Ge23Si4 (No. 227)
functional: HSE06
calculated direct gap Eg^dir: 1.03 eV

Cd2SbI (No. 115)
functional: r2SCAN+rVV10, averaged at 300 K
average hole effective mass: 0.57 m_0

potassium zinc tin arsenide KZn4SnAs2 (No. 123)
functional: PBEsol
density: 5.40 g cm⁻³
electronic density of states at the Fermi level N(EF): 0.09 per eV per atom

lithium silver chloride Li4AgCl5 (No. 12)
functional: r²SCAN
electronic contribution to the dielectric constant from r2SCAN: 3.13

PtGeS (No. 29)
functional: HSE06
magnetization M: 0.0 μB/atom

sodium silver sulfide NaAg3S2 (No. 227)
functional: r2SCAN with independent particles and HSE06's gap, where absorption reaches 1 per μm
remark: 0.49 eV above the gap
optical absorption edge taken at α = 1 μm⁻¹: 2.44 eV

InSCl (No. 11)
functional: HSE06
calculated band gap Eg: 2.8 eV

Tl2Ge2Te3 (No. 5)
functional: r2SCAN+rVV10
calculated band gap Eg: 0.2 eV

wurtzite magnesium telluride
functional: a fit to the RPA's screening (on r2SCAN's bands)
inverse screening length: 1.09 Å⁻¹

Sn2BO3I (No. 150)
functional: r2SCAN, static, by perturbation theory
static Kurtz–Perry coefficient dKP: 0.52 pm/V
largest static nonlinear optical coefficient d for parallel polarisations: 0.75 pm/V

CdLiBS3 (No. 1)
functional: r²SCAN
mean atomic volume: 20 Å^3/atom

Mg2C2AsN3 (No. 5)
functional: r2SCAN, of the electrons alone
refractive index n: 1.962
optical anisotropy Δn: 0.061

YCuSn intermetallic (No. 186)
functional: r²SCAN
total solar absorptance of a smooth, flat surface: 50 %
−ε′/ε″ (555 nm): 0.14
optical reflectivity at a wavelength of 555 nm: 57 %
visible light transmittance of a film 10 nm thick: 18 %
polarised reflectance contrast ΔR at 555 nm: 18 points
second-largest principal plasma energy ħω_p as a fraction of the largest: 1

Ba2Pb intermetallic (No. 129)
functional: PBE
magnetization M: 0.0 μB/atom

sodium hydrogen selenide (NaHSe) (No. 160)
functional: HSE06
calculated band gap Eg: 3.6 eV

ordered GeTe0.5Se0.5 (No. 160)
functional: r2SCAN+rVV10
mean atomic volume: 25 Å^3/atom

Sn2OF2 (C2/m)
functional: r2SCAN+rVV10
density: 5.37 g cm⁻³
energy relative to competing phases: 12 meV/atom
energy of cohesion: 4.35 eV/atom
experiment: density = 5.11 g/cm³ (single crystal, measured density)

Sc2RuIn intermetallic (No. 225)
functional: r2SCAN, from the Fermi surface
⟨ħω_p⟩: 4.50 eV

calcium antimonide Ca2Sb (No. 139)
functional: r2SCAN+rVV10
calculated direct gap Eg^dir: 0.19 eV

cesium thorium sulfide CsTh2S6 (No. 71)
functional: r2SCAN+rVV10
density: 5.37 g cm⁻³
energy relative to competing phases: 40 meV/atom
energy of cohesion: 5.37 eV/atom
electronic density of states at the Fermi level N(EF): 0.09 per eV per atom

Cd4Te6O13Cl6 (No. 2)
functional: r2SCAN+D4
static dielectric constant: 23

NbO2I (No. 11)
functional: HSE06+D3
mean atomic volume: 19 Å^3/atom

Cu2BiSbSe4 (No. 31)
functional: r²SCAN
remark: without LO-TO splitting
top zone-centre optical mode: 213 cm^-1

molybdenum osmium boride MoOsB4 (No. 51)
functional: r²SCAN
magnetization M: 0.0 μB/atom